At the r2SCAN with HSE06 band edges level, a substitutional tantalum impurity at the magnesium site (Ta(Mg)) in MgZnO2 (No. 26) (chemically ordered alloy) (remark: a further charge may be stable) shows a highest stable charge of 3 e and a lowest stable charge of 2 e.